HSE06 + SOC gives p-type transport in orthorhombic barium gallate (BaGa₂O₄) (Cmc2₁) (remark: The holes are so heavy that they may hop rather than move in bands, which the calculation assumes) a (PF/τ)_max (300 K) of 5.2 ×10¹⁰ W/(m K² s), a (PF/τ)_max (600 K) of 5.7 ×10¹⁰ W/(m K² s) and a (PF/τ)_max (900 K) of 6.1 ×10¹⁰ W/(m K² s).
r2SCAN + SOC gives electrons as charge carriers in triclinic Pb₂(HF₂)(PF₆)F₂ (P-1) a (PF/τ)_max (300 K) of 11 ×10¹⁰ W/(m K² s), a (PF/τ)_max (600 K) of 17 ×10¹⁰ W/(m K² s) and a (PF/τ)_max (900 K) of 19 ×10¹⁰ W/(m K² s).
HSE06 + SOC gives holes in Ca4Bi2O (I4/mmm) a (PF/τ)_max (300 K) of 4.1 ×10¹⁰ W/(m K² s), a (PF/τ)_max (600 K) of 11 ×10¹⁰ W/(m K² s) and a (PF/τ)_max (900 K) of 19 ×10¹⁰ W/(m K² s).
r2SCAN + SOC predicts that electrons as charge carriers in monoclinic Ga₄SiO₈ (C2/m) has a (PF/τ)_max (300 K) of 2.3 ×10¹⁰ W/(m K² s), a (PF/τ)_max (600 K) of 6.5 ×10¹⁰ W/(m K² s) and a (PF/τ)_max (900 K) of 12 ×10¹⁰ W/(m K² s).
HSE06 + SOC gives p-type transport in monoclinic RhBi₂ (P2₁/c) a (PF/τ)_max (300 K) of 24 ×10¹⁰ W/(m K² s), a (PF/τ)_max (600 K) of 48 ×10¹⁰ W/(m K² s) and a (PF/τ)_max (900 K) of 49 ×10¹⁰ W/(m K² s).
HSE06 + SOC predicts that p-type transport in orthorhombic Ba₂Y₃Si₂O₈F₅ (Pba2) (remark: The holes are so heavy that they may hop rather than move in bands, which the calculation assumes) has a (PF/τ)_max (300 K) of 7.5 ×10¹⁰ W/(m K² s), a (PF/τ)_max (600 K) of 7.5 ×10¹⁰ W/(m K² s) and a (PF/τ)_max (900 K) of 7.8 ×10¹⁰ W/(m K² s).
r2SCAN + SOC gives p-type transport in tetragonal Ba₅Sb₂OSe (P4/mmm) (remark: The undoped crystal's own electrons and holes change the coefficient by 10 μV/K or more up to 10¹⁸ per cm³ at 900 K, and the second set's often at heavier doping and lower temperature too. Those values hang on the gap, and on giving electrons and holes the same relaxation time. r2SCAN usually makes a gap too narrow. HSE06 gives these bands a gap of 0.94 eV) a maximum power factor per unit relaxation time (PF/τ) for Seebeck magnitudes ≥ 100 μV/K at 900 K of 13 ×10¹⁰ W/(m K² s).
HSE06 + SOC predicts that p-type transport in tetragonal Zn₂SnGeP₄ (I-4) has a maximum power factor per unit relaxation time (PF/τ) for Seebeck magnitudes ≥ 100 μV/K at 300 K of 14 ×10¹⁰ W/(m K² s).